DFT results

WS2 (space group P63/mmc, hexagonal), two-dimensional crystal, 1 layer thick by PBE+D3(BJ) -> harmonic average of the effective mass of holes over crystal directions 0.416 m0
NaLi7F8 (space group Fm-3m, cubic) by GGA-PBEsol (remark: doubtful) -> harmonic average of the effective mass of holes over crystal directions 2.442 m0